Simulation summary

LAK on r2SCAN geometries predicts that an O atom (bonded to 2 Ga and 1 Zn; 2.60 Å from the defect) at interstitial H (charge -1; as H on metal; nearest metals Ga at 1.7 Å, Zn at 1.9 Å, Ga at 2.4 Å, Ga at 2.6 Å and Ga at 3.2 Å) in a-InGaZnO4 obtained at a quenching rate of 3 K ps⁻¹ (remark: such values missed their lab check; a learned potential made the glass; usually not the lowest form at this charge) has a quadrupole coupling C_Q of ¹⁷O of 4.29 MHz.
PBEsol on HSE06 geometries predicts that boron incorporated on the silicon sublattice in zircon-type HfSiO4 (charge +1, spin 1, about C2v symmetry, nucleus: Hf with 8 O at 2.07 to 2.46 Å, 2.46 Å from the atom with the most spin) (remark: a lower, rearranged state exists; another electronic state than HSE06's) has a net spin on the atom (in its Voronoi cell) of -0.002 electrons.
r2SCAN on r2SCAN+rVV10 geometries predicts that the reaction Si-O + H2S → Si-SH + H-O of one molecule with one Si-O bond in amorphous phase of SiO2 (attack on Si bonded to 4 O, cleaving one typical 1.62 Å bond to O that bridges 2 Si at 142°) (remark: barely checked against measurements; a learned potential made the glass; probably about 0.2 eV too low, to judge by coupled cluster on molecules) has a transition-state energy (relative to the free gas and the empty glass) of 2.38 eV and an activation barrier (from the molecule's lowest state beside the bond) of 2.40 eV.
r2SCAN+rVV10 gives the band of the wag of BH2 bonded to Ge and Si (one mode per cell) at the reacting site after the step BH3(g) + H* → BH2* + H2(g) (at a surface Ge atom next to Si) on H-passivated Si(001)-2×1 (lateral cell size 2.4 nm²) (remark: not checked against measurements; this method's intensities are noisy on Si and Ge, and weak ones by twofold or more; the product may have lower forms) an infrared intensity (per cell, field normal to the surface) of 2.2 km/mol.
rev-vdW-DF2//r2SCAN+rVV10 gives Sn(NMe2)4 adsorbed on fluorinated monoclinic HfO2(-111), with 18.3 F per nm² (adsorbed as the whole molecule, 0.76 per square nanometre) (remark: not checked against measurements; the surface is metastable, as it has a lower form; a bond of the surface opens) an adsorption energy (negative if bound) of -2.38 eV.
r2SCAN + SOC gives YNiAl2 [Cmcm] (r2SCAN-optimized geometry with lattice parameters a < c < b) a ballistic conductance per area (across the (001) plane) of 0.292 ×10¹⁵ S/m², a ballistic conductance per area (across the (100) plane) of 0.523 ×10¹⁵ S/m², a ballistic conductance per area (across the (010) plane) of 0.346 ×10¹⁵ S/m², a ballistic conductance per area (across the (110) plane) of 0.517 ×10¹⁵ S/m², a ballistic conductance per area (across the (101) plane) of 0.484 ×10¹⁵ S/m² and a ballistic conductance per area (across the (011) plane) of 0.354 ×10¹⁵ S/m².
DFT (r2SCAN) predicts that Ge:Te (Fd-3m, [Te] = 8.1×10²⁰ cm⁻³, 1.85% of Ge sites) (periodic arrangement of neutral dopant atoms, undoped bulk r2SCAN cell dimensions, without spin-orbit coupling, E_CBM evaluated at L) (remark: not checked against measurements) has a shift on doping of the lowest level into which the conduction band edge splits of -0.172 eV, a spectral weight of the lowest level into which the conduction band edge splits of 87 %, a shift on doping of the second-lowest level into which the conduction band edge splits of 0.383 eV and a spectral weight of the second-lowest level into which the conduction band edge splits of 12 %.
r2SCAN + T-matrix and Boltzmann transport gives carbon incorporated on the beryllium sublattice in wurtzite BeO [P6_3mc] (charge state -4, off-site C (interstitial–vacancy-like), free-carrier scattering neglected, defect concentration 1×10²⁰ cm⁻³) (remark: this method missed its lab check on dopants that give free carriers; the defect's scattering is probably a little low) a lattice thermal conductivity at 300 K (perpendicular to c) of 91.4 W/(m K) and a lattice thermal conductivity at 300 K (along c) of 94.8 W/(m K).
DFT (r2SCAN) gives an In atom (bonded to 5 O; 3.86 Å from the defect) at interstitial H (charge +1; as a hydroxyl; nearest metals Ga at 2.3 Å, Ga at 2.3 Å, Zn at 2.7 Å, In at 2.8 Å and Zn at 3.0 Å) in amorphous In-Ga-Zn oxide (In:Ga:Zn = 2:1:2) (remark: such values missed their lab check, which had only other elements; a learned potential made the glass; the sign means little, as η is near 1) a quadrupole coupling C_Q of ¹¹⁵In of -198 MHz and a field-gradient asymmetry η of 0.93.
scalar-relativistic r2SCAN gives a two-atom system of uncharged Sc and Kr in free space (ΔE = E_pair − ΣE_atom, lowest electronic state identified) (remark: not checked against measurements) an interaction energy (0.25 Å apart) of 8169.1 eV, an interaction energy (0.3 Å apart) of 5344.2 eV, an interaction energy (0.35 Å apart) of 3711.2 eV, an interaction energy (0.4 Å apart) of 2612.4 eV, an interaction energy (0.45 Å apart) of 1837.2 eV and an interaction energy (0.5 Å apart) of 1331.6 eV.
r2SCAN+rVV10 predicts that a neutral Pb atom on Si's site in H/Si(001)-(2×1) surface (periodic cell with a 2.36 nm² cross section) (remark: this method missed its lab check) has a segregation energy from the ninth atomic layer to the top atomic layer (negative if favourable) of -0.14 eV, a segregation energy from the ninth atomic layer to the second atomic layer (negative if favourable) of -0.27 eV, a segregation energy from the ninth atomic layer to the third atomic layer (between the dimer rows) (negative if favourable) of -0.34 eV, a segregation energy from the ninth atomic layer to the third atomic layer (under a dimer row) (negative if favourable) of 0.07 eV, a segregation energy from the ninth atomic layer to the fourth atomic layer (between the dimer rows) (negative if favourable) of -0.27 eV and a segregation energy from the ninth atomic layer to the fourth atomic layer (under a dimer row) (negative if favourable) of 0.20 eV.
r2SCAN+rVV10 predicts that perovskite-structured NaTaO3 ((001) film at -3% biaxial strain, space group Pna21) (remark: not checked against measurements) has a share of O in the valence band edge of 0.98, a share of Ta in the conduction band edge of 0.93 and a share of O in the conduction band edge of 0.07.
hybrid DFT (HSE06) predicts that the complex formed by an aluminum vacancy defect and nitrogen incorporated on the oxygen sublattice in alpha-Al2O3 (charge -3, spin 1/2, about C1 symmetry, nucleus: Al with 5 O at 1.85 to 2.00 Å and 1 N at 1.89 Å, 1.89 Å from the atom with the most spin) (remark: the isotropic part lacks core polarization) has a principal ²⁷Al hyperfine value (smallest in size) of -27.2 MHz, a principal ²⁷Al hyperfine value (middle in size) of -28.9 MHz and a principal ²⁷Al hyperfine value (largest in size) of -29.6 MHz.
B2GP-PLYP-D3(BJ)//ωB97X-D3(BJ) predicts that the gas-phase dissociative electron attachment e⁻ + WHF3 → WHF2 + F⁻ (remark: not checked against measurements; a ground state's spin is unsure) has a thermochemical threshold energy at 0 K of 2.23 eV.
r2SCAN+rVV10//rev-vdW-DF2 gives RuO(C6H6)(a) → Ru(C6H6)(a) + O(a) on the Ru(10-15) facet (remark: the same calculation in rev-vdW-DF2 missed its lab check; a bond is so stretched that an adsorbate may be little more than its pieces; the barrier may be too low, as DFT didn't follow the whole path) an activation barrier from the adsorbed reactant of 0.28 eV.
r2SCAN molecular dynamics predicts that one impact of a neutral 25 eV Cl atom on clean Cu(111) surface (projectile launched perpendicular to the surface, aimed to miss one top-layer copper atom by 0.71 Å and another by 1.90 Å, 0 K target, depths taken from the highest host atom, negative above it) (remark: one trajectory, not a mean) has a distance from the projectile to its nearest atom (at 0.7 fs) of 3.29 Å, a distance from the projectile to its nearest atom (at 5.9 fs) of 2.68 Å, a distance from the projectile to its nearest atom (at 11 fs) of 2.07 Å, a distance from the projectile to its nearest atom (at 16.3 fs) of 1.52 Å, a distance from the projectile to its nearest atom (at 19.1 fs) of 1.38 Å and a distance from the projectile to its nearest atom (at 25.6 fs) of 1.81 Å.
HSE06 ΔSCF predicts that a Ga atom (bonded to 4 As at 2.49 Å; 8.1 Å into the In0.5Ga0.5As from the interface) in a stack of pseudomorphic In0.5Al0.5As on In0.5Ga0.5As(001) (remark: atoms' shifts narrowly missed their lab check; one small model of the interface; the alloy is an ordered stand-in) has a core-level Ga 2p binding-energy shift (relative to the mean line inside the In0.5Ga0.5As) of 0.00 eV.
rev-vdW-DF2 predicts that splitting of MoO2(C2H5)F* into co-products MoO2F* and C2H5* on the (110) face of molybdenum has a Mo-C distance in the transition state (breaking bond) of 2.72 Å, a magnitude of the transition state's imaginary frequency (rigid slab) of 114 cm-1, a net Bader charge on the adsorbate in the transition state of -2.01 e and a zero-point correction to the forward barrier of -0.02 eV.
r2SCAN+rVV10 predicts that the antipolar Pbca phase of HfO2 with 6.25% Ce substitution on the cation sublattice (epitaxially strained to the (001) plane of the polar phase at 0% biaxial strain, in its own lowest-energy orientation, single Hf30Ce2O64 SQS) (remark: not checked against measurements) has a theoretical band gap (counting any defect levels) of 2.5 eV.
CCSD(T)//PBE0-D3(BJ) predicts that the gas-phase reaction SiMe3(OMe) + HF → SiMe3F + MeOH (remark: not checked against measurements; the barrier from the reactants' complex may be much higher) has an activation enthalpy at 298 K (one step, from separated reactants) of 76.1 kJ/mol.
harmonic transition-state theory on RPBE//rev-vdW-DF2 predicts that surface decomposition of SiBr3Cl* to SiBr3* + Cl* on the Si termination of TiSi2(111) in the C54 phase has a log10 of the backward rate constant in s⁻¹ (300 °C, per site at unit coverages) of 1.5 and a log10 of the reaction probability per collision from the gas (300 °C) of -14.1.
DFT (r2SCAN) predicts that an In atom (neighbours O at 2.01, 2.04 and 2.07 Å; H at 1.77 Å; nearest metal Ga at 3.32 Å; 1.77 Å from the defect) at an O vacancy holding two H (charge +2; as one H on metal and a hydroxyl; the missing O was bonded to 3 In; nearest metals In at 1.8 Å, In at 2.3 Å, In at 2.3 Å, In at 3.2 Å and In at 3.6 Å) in amorphous In-Ga-Zn oxide (In:Ga:Zn = 10:1:1) (remark: such values missed their lab check, which had only other elements; a learned potential made the glass) has a quadrupole coupling C_Q of ¹¹⁵In of -62 MHz and a field-gradient asymmetry η of 0.76.
r2SCAN+rVV10 gives a parallel bilayer of GaS with its upper layer shifted 5/12 of the cell's long diagonal from AbbA AbbA stacking (sites lettered from the bottom, anions in capitals, AbbA BccB is at 1/3) (remark: not checked against measurements) an energy relative to AbbA BccB stacking of 7.46 meV per unit cell, an interlayer spacing between the facing atomic planes of 3.252 Å and an electrostatic potential step (vacuum above minus below) of -6.0 mV.
TASK predicts that O vacancy with 2 added H atoms near the amorphous Al2O3/amorphous InGaZnO4 interface (5.1 Å from interface 1 on the amorphous Al2O3 side) (remark: one site in one model; the passivant doesn't stay bonded at the defect; the same calculation in HSE06 missed its lab check) has a transition level above valence band of amorphous InGaZnO4 (+4/+2) of 1.24 eV.
RPBE//rev-vdW-DF2 predicts that the reaction 1/2 [IrCl3]2(g) + 1/2 Si2H6(g) → IrSi(s) + 3 HCl(g) (remark: this method missed its lab check, putting depositions too far uphill) has an electronic reaction energy of -3.22 eV, a reaction free energy with each gas at 1 bar (200 °C) of -4.42 eV, a reaction free energy with each gas at 1 bar (300 °C) of -4.65 eV and a reaction free energy with each gas at 1 bar (400 °C) of -4.89 eV.
r2SCAN with semicore states gives an O atom (bonded to 2 In and 2 Zn at 1.99 to 2.30 Å) in amorphous In-Ga-Zn oxide (In:Ga:Zn = 4:2:3) (defect-free, quenched sample 4) (remark: such values missed their lab check; a learned potential made the glass) a quadrupole coupling C_Q of ¹⁷O of 3.10 MHz.
HSE06 ΔSCF predicts that an O atom (bonded to 2 Si at 1.61 Å with an angle of 149°; 3.2 Å from the defect's centre; 0.8 Å into the amorphous SiO2 from the interface) at a Si dangling bond (backed by two Si and one Ge, a model of the Pb1 centre) (charge 0; spin moment 1 μB; 1.0 Å into the Si0.75Ge0.25 from the interface) in a stack of SiO2-capped Si0.75Ge0.25(001) pseudomorphically strained to silicon (remark: atoms' shifts narrowly missed their lab check; one small model of the interface; the alloy is an ordered stand-in; the mean of any spin-split line) has a core-level O 1s binding-energy shift (relative to the mean line inside the amorphous SiO2 without the defect) of -0.69 eV.
hybrid DFT (HSE06) gives an arsenic interstitial defect in hexagonal BN a distance from the As atom to its nearest neighbour, N (charge +3) of 1.98 Å, a distance from the As atom to its nearest neighbour, N (charge +2) of 2.03 Å, a distance from the As atom to its nearest neighbour, N (charge +1) of 2.22 Å, a distance from the As atom to its nearest neighbour, N (charge 0) of 2.04 Å, a distance from the As atom to its nearest neighbour, N (charge -1) of 2.01 Å and a distance from the As atom to its nearest neighbour, B (charge -2) of 2.07 Å.
binary-encounter-Bethe (BEB) theory on Hartree-Fock orbitals with an ωB97M-V threshold gives gaseous SiFCl2I (name: dichlorofluoroiodosilane) (remark: not checked against measurements) a total electron-impact ionization cross section at 12 eV of 0.649 Å², a total electron-impact ionization cross section at 15 eV of 2.19 Å², a total electron-impact ionization cross section at 20 eV of 5.42 Å², a total electron-impact ionization cross section at 30 eV of 9.82 Å², a total electron-impact ionization cross section at 50 eV of 13.2 Å² and a total electron-impact ionization cross section at 70 eV of 13.8 Å².
r2SCAN+rVV10//rev-vdW-DF2 predicts that the reaction CNH* → CN* + H* on Ni-terminated δ-Ni2Si(100) (axes b < a < c) (remark: not checked against measurements) has a reaction energy (each species adsorbed separately) of -0.14 eV.
transition-state theory with Eckart tunneling on CCSD(T)//ωB97X-D3(BJ) predicts that the homogeneous gas reaction in which SiH(CH3)3 and SiH2Cl2 swap ligands to yield SiHCl(CH3)2 and SiH2ClCH3 (remark: not checked against measurements) has a log10 of the rate constant in cm³ molecule⁻¹ s⁻¹ (100 °C, high-pressure limit) of -48.8, a log10 of the rate constant in cm³ molecule⁻¹ s⁻¹ (200 °C, high-pressure limit) of -41.7, a log10 of the rate constant in cm³ molecule⁻¹ s⁻¹ (300 °C, high-pressure limit) of -37.0 and a log10 of the rate constant in cm³ molecule⁻¹ s⁻¹ (400 °C, high-pressure limit) of -33.7.
a collision-limit estimate on PBE0-D3(BJ) gives the gas-phase reaction GeCpMe3 → GeCpMe2 + Me (remark: not checked against measurements) a log10 of an upper bound on the high-pressure rate constant in s⁻¹ (200 °C) of -16.8, a log10 of an upper bound on the high-pressure rate constant in s⁻¹ (300 °C) of -10.6 and a log10 of an upper bound on the high-pressure rate constant in s⁻¹ (400 °C) of -6.3.